Computed values

Calculations on the reaction BCl3 → BCl2* + Cl* on bare Si0.5Ge0.5(100) slab whose surface dimers are buckled with p(2×2) periodicity (supercell area of 1.22 nm²) with r²SCAN+rVV10 (remark: one random arrangement of the alloy) yield a length of the new B-Ge bond in the product of 2.05 Å and a length of the new Cl-Si bond in the product of 2.09 Å.
With r²SCAN+rVV10, we obtain for the reaction BH3(g) → BH2* + H* (dissociative adsorption) at two bonded surface atoms (bare Ge and bare Ge) on otherwise H-saturated Ge(110) (surface supercell of 1.36 nm²) a length of the new B-Ge bond in the product of 1.99 Å and a length of the new H-Ge bond in the product of 1.54 Å.